Calculated properties

compound; system; theory; result; experiment
wurtzite H4NF; -; GGA-PBE; "length of lattice vector a 4.445 Å; c 7.214 Å; crystallographic density D_x 0.997 g cm⁻³; mean nearest-neighbour distance 1.153 Å; minimum first-shell distance around F 1.665 Å; maximum distance from F to its first-shell neighbors 1.665 Å"; a = 4.439, c = 7.163 Å (wurtzite, X-ray diffraction), density = 1.009 g/cm³ (hexagonal)
ZrSSe; two-dimensional structure; GGA-PBEsol; electron band mass 0.40 m0; -